Computed values

Mo-site Nb (NbMo) in 2H-MoSe$_{2}$ was studied in r2SCAN+rVV10, where its Bader charge of the Nb atom (defect charge -1) equals 1.48 e.
Nb on W's site beside N on Se's site in free-standing monolayer 2H-WSe2 was studied in HSE06 (remark: such sites, shapes and spins missed their lab check), where its Bader charge of the Nb atom (charge -2) equals 1.65 e, its distance from the N atom to its nearest neighbour, W (charge -2) equals 1.98 Å and its Bader charge of the N atom (charge -2) equals -1.36 e.
Ga-site Nb (NbGa) in hexagonal GaN was studied in r²SCAN, where its Bader charge of the Nb atom (defect charge +2) equals 2.41 e, its Bader charge of the Nb atom (defect charge +1) equals 2.10 e and its Bader charge of the Nb atom (defect charge 0) equals 1.74 e.